Computed values

Compound, Symmetry, System, Method, Remark, Result
the bcc W(110) / 12.3 S atoms per nm² / bcc W(110) junction, -, "listed from the bottom up, close-packed rows parallel", r²SCAN, an idealized interface, "Bader net charge per nm² of interface, S -10.2 e/nm²"
3-atom Al cluster on bare β-Si3N4(0001), -, no reaction with the surface, rev-vdW-DF2, "the same calculation in r2SCAN+rVV10 missed its lab check; the surface is metastable, as it has a lower form", energy of the heaped or upright form less the flat-lying form 2.55 eV
gaseous CoCl3⁺, -, "quartet, rearranged, cation of: cobalt trichloride", ωB97X-D3(BJ), -, closest Co-Cl distance 2.055 Å
monoclinic zirconium(IV) oxide, -, "oxygen divacancy (V_{O}–V_{O}), ground-state configuration in each charge state", DD-r2SCAN, not checked against measurements, "ΔV_rel (q = +1, E_F = E_V) -3.2 Å^3; V_rel (q = +1, E_F = CBM) -2.9 Å^3"
cubic Cu (copper), Fm-3m, "Ru_Cu + C_i defect complex, 4.08 Å pair in a 108-site cell, 1 host atom common to both first shells, C–Cu coordination number 6", r²SCAN, -, nearest C–Cu separation 1.89 Å
one W atom filling a monovacancy 2.2 Å beneath the Ti(0001) surface, -, -, BEEF-vdW on rescaled rev-vdW-DF2 geometries, "the same calculation in rev-vdW-DF2 missed its lab check on pure metals; magnetic, but relaxed without spin; reference state: magnetic, but relaxed without spin", segregation energy relative to the equivalent site 4.5 Å below the surface (negative if this site is favored) -0.06 eV
"otherwise clean Si(001)-2×1, with its top two layers of Ge", -, "reaction H* + H* → H2(g) (recombinative desorption) at neighbouring atoms of two dimers in one row (Ge-H and Ge-H), 2.36 nm² surface cell", HSE06-D3(BJ)//r2SCAN+rVV10, r2SCAN+rVV10 missed its lab check on barriers; the reference surface relaxed to a lower form, energy barrier 1.49 eV; reverse reaction barrier relative to the adsorbed product state 0.71 eV
scission of surface-bound CCCC into surface-bound CCC and a carbon adatom on the Al/Ir termination of IrAl(110), -, -, harmonic transition-state theory on r2SCAN+rVV10//rev-vdW-DF2, the same calculation in rev-vdW-DF2 missed its lab check on barriers, "log10 k_f(200 °C) in s⁻¹ -13.5; log10 k_f(300 °C) in s⁻¹ -8.8; log10 k_f(400 °C) in s⁻¹ -5.5; log10 of the reverse rate coefficient in s⁻¹ per surface site at 300 °C, for unit coverages of the reacting species -1.0"
a-In–Ga–Zn–O with cation ratio In:Ga:Zn = 1:1:2, -, "O atom (neighbours Zn at 2.02 Å (which has 4 O), In at 2.15 Å (5 O), In at 2.15 Å (6 O), In at 2.17 Å (5 O)), melt-quench model no. 2, without defects, 1 eV smearing, energy calibration from the experimental ZnO peak position", r2SCAN with half a core hole, not checked against measurements; a learned potential made the glass, absolute height of the 1st of 4 peaks in the oxygen K-edge absorption spectrum 0.91 Mb; O K-edge absorption cross section at the 2nd of 4 peaks 0.93 Mb; O K-edge XANES intensity at the top of peak 3 of 4 (as a cross section) 1.08 Mb; σ_abs at the 4th of 4 O K-edge maxima 0.38 Mb
amorphous In-Ga-Zn oxide (In:Ga:Zn = 3:1:2), -, "In atom (bonded to 5 O; to 6 O without the defect; 2.45 Å from the defect) at an O vacancy (charge 0; the missing O was bonded to 2 In and 1 Ga; nearest metals Ga at 1.5 Å, In at 1.8 Å, In at 2.5 Å, Ga at 3.4 Å and Zn at 3.5 Å)", LAK on r2SCAN geometries, "such values missed their lab check, which had only other elements; a learned potential made the glass", ¹¹⁵In nuclear quadrupole coupling constant (C_Q) -220 MHz
monoclinic hafnium(IV) oxide, -, "hydrogen–aluminum complex (H_{i}–Al_{Hf}), N↑ − N↓ equivalent to 1 μB at q = -1 and 0 μB at q = -2, higher-lying local minimum at q = -1", HSE, one charge is never the lowest (negative U); it has rearranged away from the named sites; one vibration describes it poorly; such values missed their lab check, "S_HR in charge state -1, from the geometry of charge state -2 49; effective phonon frequency ħΩ for charge state -1 in the -1/-2 configuration coordinate diagram 29 meV; S_HR in charge state -2, from the geometry of charge state -1 46; effective phonon frequency ħΩ for charge state -2 in the -1/-2 configuration coordinate diagram 40 meV; 0 K emission peak width (FWHM) for capture of a CBM electron by the -1 charge state 0.59 eV"
cubic Mo (molybdenum), Im-3m, "freestanding 1.78-nm-thick (110)-oriented thin film, 8-atomic-layer slab, ordered H adsorption on the top side at a coverage of 7.1 × 10¹⁴ atoms/cm², conduction along [001] at 300 K", r²SCAN, not checked against measurements, ballistic conductance per width G/W at -0.2 eV relative to the Fermi level 24.7 G₀/nm; ballistic conductance per width G/W at -0.1 eV relative to the Fermi level 25.5 G₀/nm; ballistic conductance per width G/W at +0.1 eV relative to the Fermi level 25.9 G₀/nm; ballistic conductance per width G/W at +0.2 eV relative to the Fermi level 27.1 G₀/nm
Mo(NH)F6 adsorbed on Mo/N-terminated β-Mo2N(001), -, -, r2SCAN+rVV10//rev-vdW-DF2, "the same calculation in rev-vdW-DF2 missed its lab check; may include the slab's own magnetism; some starts fell apart, so it may be short-lived", "formation energy ΔE_f with respect to solid molybdenum and gaseous HF, NH3 and H2 -6.13 eV"
hydrolytic splitting of the Ge–Ge bond of the Ge model cluster Ge(GeH3)(OH)2-GeH3 in water with the help of H3PO4, -, "3 additional explicit water molecules, 1 M etchant, direct pathway without adduct formation", r2SCAN-D4/SMD//B3LYP-D4, "this method missed its lab check; in ωB97M-V/SMD it lies below a neighboring minimum, so is no barrier from that side", "relative Gibbs free energy of transition state 1 at 25 °C (Ge–O bond making, Ge–Ge bond breaking and H transfer, separated reactants = 0) 124.5 kJ mol⁻¹"
wurtzite polymorph of AlN with As substituting for 4.17 of every 100 anions, -, fully relaxed Al48N46As2 supercell, GGA-PBEsol, -, "low-frequency dielectric constant for E ⊥ c, clamped cell 8.78; clamped static relative permittivity along the c axis 10.71"
"one HCl molecule on a freestanding h-BN monolayer with one hydrogen-passivated nanopore (a six-atom hexagon removed, 6 rim atoms, one H per rim atom)", -, -, RPBE-D3(0) on r2SCAN+rVV10 geometries, r2SCAN+rVV10 missed its lab check on the few such cases measured, adsorption energy at the physisorption minimum (negative for binding) -0.279 eV
"intermediate in the aqueous oxidation of the Si-Si bond of Si(OH)-Si at a corner of a ten-atom cage cut from silicon and capped with H, as on a (111) face (a cluster model of silicon) by peracetic acid", -, "3 further explicit waters, etchant at 1 mol/L, multistep oxidation; at this point: adduct", ωB97M-V/SMD//B3LYP-D4, -, Wiberg bond order between the central Si and the leaving Si 0.78; central Si atomic charge (IAO) 0.72 e; intrinsic atomic orbital (IAO) charge of the departing silicon 0.03 e
bare rutile SnO2(110), -, "ordered monolayer of the phosphonic acid C18H39O3P (R-PO(OH)2 → RPO3H* + H*, R = octadecyl, H* on a surface anion), grafting density 2.33 molecules/nm², 1 per simulation cell", BEEF-vdW on rev-vdW-DF2 geometries, "not checked against measurements; sensitive to the slab's thickness; protons moved, so the layer isn't quite the equation's product", "ΔE_rxn per molecule (vs uncoated surface + gas, negative if favourable) -4.23 eV"
V_O defect in the interface region of a-Al2O3 on a-InGa3Zn2O8, -, "at a depth of 2.6 Å in amorphous InGa3Zn2O8 from interface 1, with 1 Ga and 2 Zn nearest neighbors, E_F = E_VBM of a-InGa3Zn2O8, relative to molecular O2", HSE, one site in one model; includes a wider rearrangement of the stack; not converged with the cell's size; a lower structure may be missing; not checked against measurements, E^f (q = +2) -1.98 eV
amorphous In-Ga-Zn oxide (In:Ga:Zn = 2:1:1), -, "In atom (bonded to 5 O; 3.91 Å from the defect) at interstitial H (charge -1; as a hydroxyl; nearest metals Zn at 2.1 Å, Zn at 2.3 Å, Ga at 2.3 Å, In at 2.7 Å and In at 3.0 Å)", r²SCAN, "not checked against measurements; a learned potential made the glass; it may ionize in a larger cell; metals trap two of the electrons, and in HSE06 such forms are almost never as stable as charge +1; without the cell's charged background, about 0.2 eV higher per unit of positive charge; with the core hole its sign may differ", "initial-state In 1s core-level binding energy shift relative to the In average in the defect-free film 0.43 eV; In 1s binding energy shift in the initial-state approximation, relative to the same atom without the defect 0.00 eV"
"dissociative attachment of a free electron to SnClI3 (gas phase, products SnClI2⁻ and I)", -, -, CCSD(T)//ωB97X-D3(BJ), not checked against measurements, thermochemical threshold at 0 K -1.67 eV
low-density non-crystalline InGaZnO4 (mass density 5.53 g/cm³), -, "Ga atom (bonded to 4 O at 1.84 to 1.91 Å), quenched structure 8, no defects", r²SCAN, such values missed their lab check; a learned potential made the glass, ⁷¹Ga C_Q 12.5 MHz; electric field gradient asymmetry parameter 0.82
Si (elemental silicon), -, "oxygen–boron complex (O_{i}–B_{Si}), ground-state configuration in each charge state", r²SCAN, -, "lowest of the three principal elastic dipole components, charge -1, Fermi level pinned to the VBM (positive = lattice dilation) -9.3 eV; middle of the three eigenvalues of the elastic dipole P, charge state q = -1, Fermi level pinned at the VBM, P > 0 for expansion -8.5 eV; largest principal value of the elastic dipole tensor in charge state -1 with the Fermi level at the VBM (positive for lattice expansion) 6.5 eV"
H at O's lattice site in an m-HfO2(001) stack between TaN(001) electrodes, -, "interface 1, 2.3 Å from the electrode's outermost plane, site bonded to 2 Hf and 1 Ta, 7.5×10¹³ /cm²", r²SCAN, one site in one model; the defect moves or rebonds away from this site; includes a wider rearrangement of the stack; not checked against measurements, "defect formation energy at the electrode Fermi level, referenced to H2 and O2 molecules 5.17 eV"
cubic C (carbon), Fd-3m, "boron–vacancy pair (V_{C}–B_{C}), charge 0, spin 1/2, about Cs symmetry, nucleus: C with 4 C at 1.50 to 1.56 Å, 1.5 Å from the atom with the most spin, mean of 2 alike", DD-PBE0 on HSE06 geometries, may be spin-contaminated, "A_iso(¹³C) -14.2 MHz; dipolar part of the ¹³C hyperfine interaction, (A∥ − A_iso)/2 1.14 MHz; integrated spin magnetization in the atom's Voronoi volume -0.002 electrons"
Σ29 (520)[001] symmetrical tilt grain boundary in face-centered cubic rhodium, -, -, GGA-PBEsol, not checked against measurements, work of separation 4.28 J/m²
La-doped zinc-blende Al0.67Sc0.33N (12.5% of cations replaced), -, "stress-free, Al26Sc16La6N48 SQS supercell, one configuration", r2SCAN+rVV10, -, crystal volume per cation-sublattice site 25.47 Å^3
"cleavage of fluorine from surface-bound SiH2F2, with SiH2F and F both staying adsorbed, on tetragonal MoSi2(112) terminated by silicon", -, -, RPBE//rev-vdW-DF2, not checked against measurements, reaction energy with each species adsorbed separately -0.89 eV
Ta(HN(CH3)2)N adsorbed on N-terminated ε-TaN(10-11), -, -, optB88-vdW//rev-vdW-DF2, the same calculation in rev-vdW-DF2 missed its lab check, "formation energy ΔE_f with respect to solid tantalum and gaseous CH4, NH3 and H2 -0.54 eV"
Si–H bond-breaking reaction of the model silicon cluster Si(SiH3)2(OH)-H with water in the aqueous phase, -, "model with 3 extra explicit waters, reacting associatively in pure water", PBE0-D3(BJ)/SMD//B3LYP-D4, this method missed its lab check; the change with temperature is unreliable, log10 of the Eyring rate constant per bond (s⁻¹) in pure water at 80 °C -1.9; log10 of the Eyring rate constant per bond (s⁻¹) in pure water at 160 °C -0.8
F⁺ fragment ion production via e⁻ + SrF2 → SrF + F⁺ + 2e⁻ in the gas phase, -, -, r2SCAN-D4//ωB97X-D3(BJ), not checked against measurements, thermochemical threshold at 0 K 23.42 eV
hexagonal GaN (P63mc) with Si substituting for 2.78% of the Ga atoms (1.2×10²¹ cm⁻³), -, "neutral dopants in a periodic supercell, undoped r2SCAN lattice parameters, without SOC", TASK on r2SCAN geometries, not checked against measurements, ε_F − ε_c 1.313 eV